potassium lanthanum hafnium oxide (KLaHf$_2$O$_6$) (Amm2, no. 38), P = 2.5 GPa by GGA-PBEsol => unit-cell edge length a 8.189 Å, cell length b 5.718 Å, c 5.734 Å, D$_{calc}$ 7.804 g/cm3, mean nearest-neighbor separation 2.171 Å, distance from potassium to the closest atom in its first coordination shell 2.842 Å
Sn$_4$WS$_8$Se$_2$ (P3m1, no. 156) by r2SCAN+rVV10 => E$_{form}$ -0.50 eV/atom
InCu$_2$BTe$_4$ (I$\bar{4}$, no. 82) by GGA-PBEsol => cell volume per atom 25.2 Å^3/atom
InB$_7$P$_6$As$_2$ (P3m1, no. 156) by GGA-PBEsol => cell volume per atom 13.6 Å^3/atom
intermetallic RuRh$_2$Al$_3$ (P$\bar{3}$m1, no. 164) by GGA-PBEsol => E$_{form}$ -0.99 eV/atom
vacancy-ordered double perovskite cesium hexachloroplatinate (Fm$\bar{3}$m, no. 225), under uniaxial strain of +0.8% in the [110] direction by vdW-DF3-opt1 => energy difference ΔE with respect to the unstrained lattice 0.086 meV per atom, longitudinal stress in uniaxial tension (+) or compression (−) 0.178 GPa
Hf$_3$VS$_4$Te$_4$ (P3m1, no. 156) by r2SCAN meta-GGA => net spin moment 0.10 Bohr magnetons per atom
intermetallic Co$_6$PtPd (P4/mmm, no. 123), +3.6% [110] uniaxial strain, lateral dimensions fixed by r2SCAN-L => calculated energy gap 0.00 eV